aminated m-HfO2(001) with 3.8 bridging NH2/nm² and 3.8 bridging OH/nm², reaction N-H* + HfCl4 → N-HfCl3* + HCl, 1.06 nm² cell
functional: r2SCAN+rVV10
remark: the slab has a lower form
dTS(H–Cl) of the bond formed in the reaction: 1.39 Å
dTS(Hf–N) of the bond formed in the reaction: 2.08 Å
N–H separation at the saddle point for the bond that breaks: 1.66 Å
lower bound on the saddle-point imaginary frequency: 196 1/cm